Computed values

We ran DFT-PBEsol on ε-Cu3Sn (Pmmn) (-0.8% biaxial strain in the (001) plane) and found that its electronic density of states near the Fermi level (within about 0.2 eV) is 0.265 states/eV per atom, its strain-induced change in total energy is 0.948 meV atom⁻¹ and its half-trace of the in-plane stress tensor (compression negative) is -1.243 GPa. We ran DFT (r2SCAN) on Au4 Bi4 Si1 Sn1 (Pm, no. 6) (under biaxial strain of +1.5% in the (001) plane, other dimensions fixed) and found that its electronic density of states near the Fermi level (within about 0.2 eV) is 0.354 states/eV per atom, its strain-induced change in total energy is 4.476 meV atom⁻¹ and its half-trace of the in-plane stress tensor (compression negative) is 1.707 GPa.